First-principles data

InYAl2N4 (space group P3m1), -3% biaxial strain in the (0001) plane
functional: DFT (LDA)
computed energy band gap: 1.26 eV